Computed values

am-InGaZnO$_4$, O atom (neighbours Ga at 1.89 Å (which has 4 O), Zn at 2.01 Å (4 O), Zn at 2.11 Å (4 O), In at 2.17 Å (5 O); 2.4 Å from the defect) at an O vacancy holding one H (charge +1; as H on metal; the missing O was bonded to 2 In and 1 Zn; nearest metals In at 2.1 Å, In at 2.1 Å, Zn at 2.3 Å, Ga at 2.9 Å and Zn at 3.1 Å) by HSE06 ΔSCF on r²SCAN geometries (remark: not checked against measurements; a learned potential made the glass; the structure isn't a minimum in HSE06; without the cell's charged background, about 0.2 eV higher per unit of positive charge) → O 1s core-level binding energy shift relative to the O average in the defect-free film 0.65 eV